Calculated properties

1. amorphous In-Zn-O with In:Zn = 1:3, Zn atom (neighbours O at 1.92, 2.02 and 2.03 Å; H at 1.64 Å; nearest metal Zn at 2.74 Å; 1.64 Å from the defect) at interstitial H (charge -1; as H on metal; nearest metals Zn at 1.6 Å, Zn at 1.7 Å, Zn at 2.7 Å, In at 2.9 Å and Zn at 3.2 Å): LAK on r²SCAN geometries (remark: such values missed their lab check; a learned potential made the glass; usually not the lowest form at this charge; includes a lasting rearrangement of the glass) quadrupole coupling C_Q of ⁶⁷Zn 23.2 MHz, field-gradient asymmetry η 0.62
2. InGaZnO₄ (indium gallium zinc oxide) (space group P2/m), In-site Sn complexed with Zn-site Li (Sn_In–Li_Zn), cation-ordered structure, In site coordinated by 6 O, average distance 2.19 Å, total magnetic moment 2 μB for q = +2 and 1 μB for q = +1: HISS (remark: the pair isn't bound at some charges; such values missed their lab check) vertical emission energy if radiative (electron capture at charge +2) 2.17 eV, vertical photoionization energy (hole release from charge +2) 1.87 eV
3. GaN (gallium nitride), Ga-site Li complexed with N-site F (Li_Ga–F_N), charge +1, spin 1/2, about Cs symmetry, nucleus: Ga with 4 N at 1.92 to 1.96 Å, 1.95 Å from the atom with the most spin, mean of 2 alike: DD-PBE0 on HSE06 geometries (remark: the isotropic part lacks core polarization) isotropic ⁶⁹Ga hyperfine coupling a -88.4 MHz, axial ⁶⁹Ga hyperfine coupling b (A∥ = a + 2b) 1.01 MHz
4. hydroxylated wurtzite ZnO(101̄0) bearing terminal OH, bridging OH and H₂O at 3.0, 3.0 and 3.0 per nm² respectively, O atom (in CHO2; bonded to C; accepting 2 H bonds from O) of reacted HCOOH (split into CHO2 (on Zn) and H (on O)), 0.75 nm⁻² coverage: HSE06 ΔSCF on r²SCAN+rVV10 geometries (remark: not checked against measurements; other products may be lower) core-level O 1s binding-energy shift (relative to O bonded to C in gaseous HCOOH) -2.24 eV
5. FeBr(CO)₂⁺ + CO + 2e⁻ channel in electron ionization of gas-phase FeBr(CO)₃: CCSD(T)//ωB97X-D3(BJ) (remark: not checked against measurements; a large triples correction; a ground state's spin is unsure) thermochemical threshold energy at 0 K 8.74 eV
6. phosphosilicate glass with one P to eight Si (modelled as Si32P4O74), reaction P=O + H2 → P(H)-OH of one molecule with one P=O bond, at one 1.46 Å bond picked for a low transition state, with the attacked P bonded to 4 O, and the double bond's O to 1 P, in the product: r²SCAN+rVV10 (remark: the glass is a bond-switching model) Bader charge of the attacked P 3.53 e, Bader charge of the double bond's O -1.40 e, Bader charge of the molecule's attacking H -0.48 e, Bader charge of the transferred H 0.64 e
7. Si (space group Fd3̄m), Ti_Si at the 60° perfect dislocation, Burgers vector 1/2⟨110⟩, line along ⟨110⟩, glide plane (111), core structure: glide set, with a 5/7 ring and its core atoms paired along the line, one defect per 15.4 Å of line: r2SCAN meta-GGA (remark: this method missed its lab check) binding energy to the dislocation (positive if they attract, Fermi level 0.21 eV above the valence band) 1.53 eV, binding energy to the dislocation (positive if they attract, Fermi level 0.34 eV above the valence band) 1.53 eV
8. gaseous TiCp2, name: bis(cyclopentadienyl)titanium: binary-encounter-Bethe (BEB) theory on Hartree-Fock orbitals with an ωB97M-V threshold (remark: not checked against measurements) electron-impact ionization rate coefficient (Maxwellian electrons, kT = 2 eV) 1.6e-15 m³/s, electron-impact ionization rate coefficient (Maxwellian electrons, kT = 3 eV) 8.9e-15 m³/s, electron-impact ionization rate coefficient (Maxwellian electrons, kT = 5 eV) 4.4e-14 m³/s, electron-impact ionization rate coefficient (Maxwellian electrons, kT = 10 eV) 2e-13 m³/s
9. gas-phase dissociation Sc(NH2)(NEtMe)2⁻ → Sc(NEtMe)2⁻ + NH2: ωB97M-V//ωB97X-D3(BJ) (remark: not checked against measurements) dissociation energy at 0 K 3.88 eV
10. monoclinic HfO₂, Hf-site W complexed with Hf-site Sn (W_Hf–Sn_Hf), charge -2, spin 1, about C1 symmetry, nucleus: O with 1 W at 1.99 Å, 1 Hf at 2.04 Å and 1 Sn at 2.28 Å, 1.99 Å from the atom with the most spin: HSE06 hybrid DFT (remark: the sign means little, as η is near 1) quadrupole coupling eQVzz/h of ¹⁷O -2.41 MHz, field-gradient asymmetry η 0.97
11. zircon-type HfSiO₄, Hf-site Y complexed with Si-site P (Y_Hf–P_Si), +1 charge state, S = 1/2, symmetry close to Cs: PBEsol on HSE06 geometries net spin on all the Hf atoms -0.02 electrons, net spin on all the O atoms 1.04 electrons, net spin on all the P atoms 0.00 electrons, net spin on all the Si atoms -0.02 electrons, net spin on all the Y atoms 0.00 electrons
12. first transition state in the aqueous cleavage of the Si-Si bond of SiF3-SiH3 (a cluster model of silicon) by water (helped by NH3), 3 further explicit waters, etchant at 1 mol/L, associative path; at this point: Si-O forms and 2 H transfers: B3LYP-D4/C-PCM Si-Si distance (bond to the leaving group) 2.331 Å, magnitude of the imaginary frequency 126 cm-1, Si-O distance (forming bond) 2.257 Å, angle between the forming bond and the bond to the leaving group 83 degrees
13. bare Co(0001), ordered monolayer of the carboxylic acid C7H5F9O2 (R-COOH → RCOO* + ½ H2, R = 1H,1H,2H,2H-perfluorohexyl), 2.72 molecules per nm², 1 per cell: rev-vdW-DF2 number of gauche bonds in the tails 0 per cell, mean number of bonds to the surface 2 per molecule, mean bond length from the molecule's O to the surface's Co 1.96 Å
14. MgZn₃Se₄ (magnesium zinc selenide) (space group P4̄3m), Mg-site Zr (Zr_Mg), ordered phase of the alloy: DD-RSH-CAM emission width at 300 K (hole capture at charge +1) 0.34 eV
15. Mo single atom + V_Se(top) + V_Se(bottom), nearest pair, in free-standing 1T-HfSe₂ monolayer: r²SCAN+rVV10 (remark: this method missed its lab check; the empty opening is metastable) energy relative to bulk Mo (at its deepest site) 2.12 eV, energy relative to an adatom on the pristine sheet (at its deepest site) -1.14 eV
16. perovskite-type SrZrO₃ in which zinc replaces 1 of the zirconium atoms and lanthanum replaces 2 of the strontium atoms in 8 formula units, most favorable arrangement found, cell and ions relaxed, space group P1, referred to pseudo-cubic axes a ≤ b ≤ c: GGA-PBEsol (remark: not checked against measurements; includes local shifts around the defects) mean polar displacement of Zr along a 0.003 Å, mean polar displacement of Zr along b 0.011 Å, mean polar displacement of Zr along c 0.012 Å
17. an O vacancy with added H near the interface of Al2SiO5 on GaN(0001), 0.8 Å into the amorphous Al2SiO5 from interface 1, the Ga face, (0001), of GaN against Al2SiO5: r2SCAN meta-GGA (remark: one site in one model; a lower structure may be missing; the passivant doesn't stay bonded at the defect; not checked against measurements) binding energy (positive if bound) relative to interstitial H 2.8 Å into the amorphous Al2SiO5 (Fermi level at the VBM of GaN) -0.66 eV, binding energy (positive if bound) relative to interstitial H 2.8 Å into the amorphous Al2SiO5 (Fermi level at mid-gap of GaN) -0.66 eV
18. Y,W-codoped polar orthorhombic Hf₀.₅Zr₀.₅O₂ (Pca2₁) with 6.25% Y and 3.12% W on the cation sites, zero stress, one Zr₁₅Hf₁₄Y₂WO₆₄ special quasirandom structure (SQS): HSE06 hybrid DFT (remark: not checked against measurements) mean optical permittivity 4.56
19. the reaction SiH2F* → SiH2* + F* on Co/Si-terminated CoSi2(110): r²SCAN+rVV10//rev-vdW-DF2 (remark: not checked against measurements) reaction energy (each species adsorbed separately) 0.17 eV
20. aluminum- and scandium-doped Pca2_1 HfO₂ with the two dopants on 3.12% and 3.12% of the cation sites respectively and 1.56% of the O sites vacant for charge compensation, zero stress, one Hf₃₀AlScO₆₃ special quasirandom structure (SQS): r²SCAN+rVV10 (remark: not checked against measurements) mean optical permittivity 4.67
21. NbN (niobium nitride) (space group P6̄m2), vacancy-mediated migration of Be, substitutional on the N site, paired with V_N: r2SCAN meta-GGA (remark: this method missed its lab check) activation energy of diffusion at a fixed vacancy concentration 2.85 eV
22. N₂ adsorbate on Rh(111) predosed with 1.3 hfac per square nanometre, 1.57 nm² cell, hfac: hexafluoroacetylacetonate: rev-vdW-DF2 shortest bond from adsorbate N to surface Rh 1.94 Å, N-N bond length within the adsorbate 1.11 Å
23. CH₃O adsorbed on the (0001) surface of Ru precovered with 3.1 Me-amd per nm², 1.59 nm² cell, Me-amd: N,N'-dimethylacetamidinate: RPBE//rev-vdW-DF2 (remark: the same calculation in rev-vdW-DF2 missed its lab check on clean surfaces) formation energy (against CH4(g), H2O(g) and H2(g)) 2.58 eV
24. interstitially incorporated Rh in amorphous SrTiO₃, charge state q = -1, lowest-energy site per supercell, averaged over supercells: r2SCAN meta-GGA (remark: a learned potential made the glass) Bader charge of Rh -0.40 e, net spin moment 0.0 μB